DFT results

With BLYP, we obtain for a 2D slab of FeMn2O6 (remark: not the ground state) a mean density of states in a window of roughly ±0.2 eV centred on E_F of 0.583 states/eV per atom, a spin polarisation near the Fermi level of -100 % and a maximum local spin moment of 2.447 Bohr magnetons.
With rev-vdW-DF2, we obtain for Ge2SbScTe5 (space group P3m1) (-1% biaxial strain parallel to (0001)) an a-axis lattice constant of 4.174 angstrom, a unit-cell parameter c of 17.18 angstrom, a density ρ of 6.086 g cm⁻³, an average nearest-neighbor distance of 2.919 angstrom, a minimum first-shell distance around Ge of 2.891 angstrom and a maximum first-shell bond length around germanium of 3.087 angstrom.